DFT results

According to r2SCAN + spin-orbit coupling + Boltzmann transport with a constant relaxation time, Sc3RhC4 (space group Immm) (r2SCAN-relaxed structure, a < b < c) (remark: the same calculation in r2SCAN missed its lab check on Hall coefficients for a constant mean free path; the lattice has imaginary phonons at 295 K in one or more functionals; a component's sign depends on the scattering that is assumed; so anisotropic that a polycrystal's value can lie far from the mean) has a 295 K ordinary Hall coeff. (low field, B along a, − for electrons, + for holes) of 0.419 ×10⁻¹⁰ m³/C, an ordinary R_H (B ∥ b, B → 0, 295 K) of 5.04 ×10⁻¹⁰ m³/C, a 295 K low-field ordinary Hall coefficient (B along c, electrons negative, holes positive) of 3.26 ×10⁻¹⁰ m³/C and an orientationally averaged weak-field ordinary Hall coefficient at 295 K of 2.91 ×10⁻¹⁰ m³/C. At the LAK + Boltzmann transport with a constant mean free path level, Mg3Hg (space group P6_3/mmc) (r²SCAN geometry) (remark: the same calculation in r2SCAN missed its lab check; a component's sign depends on the scattering that is assumed) shows a 295 K ordinary Hall coeff. (low field, B along a, − for electrons, + for holes) of -6.74 ×10⁻¹⁰ m³/C, a 295 K low-field ordinary Hall coefficient (B along c, electrons negative, holes positive) of -0.578 ×10⁻¹⁰ m³/C and an orientationally averaged weak-field ordinary Hall coefficient at 295 K of -4.69 ×10⁻¹⁰ m³/C. According to PBEsol + Boltzmann transport with a constant mean free path, LaPdO3 (space group Pnma) (r2SCAN structure, axes c < a < b) (remark: the same calculation in r2SCAN missed its lab check; the mean Hall coefficient's sign depends on the scattering that is assumed; so anisotropic that a polycrystal's value can lie far from the mean) has a 295 K ordinary Hall coeff. (low field, B along a, − for electrons, + for holes) of -2.49 ×10⁻¹⁰ m³/C, an ordinary R_H (B ∥ b, B → 0, 295 K) of 2.07 ×10⁻¹⁰ m³/C, a 295 K low-field ordinary Hall coefficient (B along c, electrons negative, holes positive) of -2.26 ×10⁻¹⁰ m³/C and an orientationally averaged weak-field ordinary Hall coefficient at 295 K of -0.895 ×10⁻¹⁰ m³/C. According to HSE06 + Boltzmann transport with a constant relaxation time, Cu3Au-type PdCu3 (r²SCAN geometry) (remark: the same calculation in r2SCAN missed its lab check on Hall coefficients for a constant mean free path) has an ordinary low-field Hall coefficient R_H at 295 K (negative for electrons) of -0.900 ×10⁻¹⁰ m³/C. At the LAK + Boltzmann transport with a constant mean free path level, Mg2Ga5 (space group I4/mmm) (r²SCAN geometry) (remark: the same calculation in r2SCAN missed its lab check; a component's sign depends on the scattering that is assumed) shows a 295 K ordinary Hall coeff. (low field, B along a, − for electrons, + for holes) of 4.57 ×10⁻¹⁰ m³/C, a 295 K low-field ordinary Hall coefficient (B along c, electrons negative, holes positive) of -0.184 ×10⁻¹⁰ m³/C and an orientationally averaged weak-field ordinary Hall coefficient at 295 K of 2.98 ×10⁻¹⁰ m³/C. At the r2SCAN + Boltzmann transport with a constant relaxation time level, hcp Cs (r²SCAN geometry) (remark: this method missed its lab check on Hall coefficients for a constant mean free path) shows a 295 K ordinary Hall coeff. (low field, B along a, − for electrons, + for holes) of -7.68 ×10⁻¹⁰ m³/C, a 295 K low-field ordinary Hall coefficient (B along c, electrons negative, holes positive) of -7.30 ×10⁻¹⁰ m³/C and an orientationally averaged weak-field ordinary Hall coefficient at 295 K of -7.55 ×10⁻¹⁰ m³/C. According to r2SCAN + spin-orbit coupling + Boltzmann transport with a constant mean free path, tetragonal PdBi2 (r²SCAN geometry) (remark: the same calculation in r2SCAN missed its lab check; without dispersion, so weakly bound layers or chains may lie too far apart; the lattice has imaginary phonons at 295 K in one or more functionals) has a 295 K ordinary Hall coeff. (low field, B along a, − for electrons, + for holes) of -5.86 ×10⁻¹⁰ m³/C, a 295 K low-field ordinary Hall coefficient (B along c, electrons negative, holes positive) of -4.44 ×10⁻¹⁰ m³/C and an orientationally averaged weak-field ordinary Hall coefficient at 295 K of -5.39 ×10⁻¹⁰ m³/C. At the LAK + Boltzmann transport with a constant relaxation time level, K (space group Cmcm) (r2SCAN structure, axes a < b < c) (remark: the same calculation in r2SCAN missed its lab check on Hall coefficients for a constant mean free path; in the main functional it relaxed into a higher symmetry) shows a 295 K ordinary Hall coeff. (low field, B along a, − for electrons, + for holes) of -4.89 ×10⁻¹⁰ m³/C, an ordinary R_H (B ∥ b, B → 0, 295 K) of -4.87 ×10⁻¹⁰ m³/C, a 295 K low-field ordinary Hall coefficient (B along c, electrons negative, holes positive) of -4.79 ×10⁻¹⁰ m³/C and an orientationally averaged weak-field ordinary Hall coefficient at 295 K of -4.85 ×10⁻¹⁰ m³/C. According to r2SCAN + Boltzmann transport with a constant mean free path, LaIr2B2C (space group I4/mmm) (r²SCAN geometry) (remark: this method missed its lab check) has a 295 K ordinary Hall coeff. (low field, B along a, − for electrons, + for holes) of 3.52 ×10⁻¹⁰ m³/C, a 295 K low-field ordinary Hall coefficient (B along c, electrons negative, holes positive) of 2.15 ×10⁻¹⁰ m³/C and an orientationally averaged weak-field ordinary Hall coefficient at 295 K of 3.06 ×10⁻¹⁰ m³/C. At the LAK + Boltzmann transport with a constant relaxation time level, Y2Pd2In (space group P4/mbm) (r2SCAN structure) (remark: the same calculation in r2SCAN missed its lab check on Hall coefficients for a constant mean free path; a component's sign depends on the scattering that is assumed) shows a 295 K ordinary Hall coeff. (low field, B along a, − for electrons, + for holes) of -0.105 ×10⁻¹⁰ m³/C, a 295 K low-field ordinary Hall coefficient (B along c, electrons negative, holes positive) of -8.32 ×10⁻¹⁰ m³/C and an orientationally averaged weak-field ordinary Hall coefficient at 295 K of -2.84 ×10⁻¹⁰ m³/C. According to HSE06 + Boltzmann transport with a constant relaxation time, Hf3Ni2Si3 (space group Cmcm) (r2SCAN structure, axes a < b < c) (remark: the same calculation in r2SCAN missed its lab check on Hall coefficients for a constant mean free path) has a 295 K ordinary Hall coeff. (low field, B along a, − for electrons, + for holes) of -1.86 ×10⁻¹⁰ m³/C, an ordinary R_H (B ∥ b, B → 0, 295 K) of 1.11 ×10⁻¹⁰ m³/C, a 295 K low-field ordinary Hall coefficient (B along c, electrons negative, holes positive) of 8.24 ×10⁻¹⁰ m³/C and an orientationally averaged weak-field ordinary Hall coefficient at 295 K of 2.50 ×10⁻¹⁰ m³/C. At the LAK + Boltzmann transport with a constant mean free path level, Ni2Si (space group Pnma) (r2SCAN structure, axes b < a < c) (remark: the same calculation in r2SCAN missed its lab check; the mean Hall coefficient's sign depends on the scattering that is assumed) shows a 295 K ordinary Hall coeff. (low field, B along a, − for electrons, + for holes) of -0.252 ×10⁻¹⁰ m³/C, an ordinary R_H (B ∥ b, B → 0, 295 K) of -2.01 ×10⁻¹⁰ m³/C, a 295 K low-field ordinary Hall coefficient (B along c, electrons negative, holes positive) of 0.190 ×10⁻¹⁰ m³/C and an orientationally averaged weak-field ordinary Hall coefficient at 295 K of -0.691 ×10⁻¹⁰ m³/C.